Calculated properties

## M-phase (P21/c) ZrO2 (-111) film with 5 layers of metal ions and vacuum on both sides, without adsorbed species
r2SCAN+rVV10 results
remark: not checked against measurements; the k-mesh can miss a band edge
ionization energy averaged over both surfaces: 6.84 eV
electron affinity referenced to the mean vacuum level of the two surfaces: 2.92 eV
calculated energy gap (counting any surface states): 3.92 eV